crystal  space group  system  functional  enthalpy of solution of Mo [eV]  enthalpy of solution of Mo at saturation [eV]  V(cell with one Mo solute) − V(pristine cell) [Å3]
Ti5Si4  Pnma, #62  dilute Mo impurity  r²SCAN  -0.82  -0.24  -2.3
Fe3Co7  C2/m, #12  dilute Mo impurity  r²SCAN  1.05  1.05  4.9
MnGe2  I4/mcm, #140  dilute Mo impurity  r²SCAN  -0.25  0.18  7.2